Q: What does HSE06 on r2SCAN geometries give for In on Si's site at the C core of the basal 90° Shockley partial in SiC in P63mc (4H polytype, Burgers vector 1/3⟨1-100⟩, line along ⟨11-20⟩, glide plane (0001), core structure: glide set, with the single-period reconstruction, one defect per 12.3 Å of line) (remark: not checked against measurements)?
A: The stable q (core site, E_F − E_V = E_g/2) is -1 e, the lowest-formation-energy charge state in the bulk crystal, E_F at midgap is -1 e, the charge transition level ε(+1/0) at the dislocation core, relative to the bulk VBM is 0.72 eV, the charge transition level ε(0/-1) at the dislocation core, relative to the bulk VBM is 0.73 eV and the bulk defect level (0/-1) above E_v is 0.37 eV.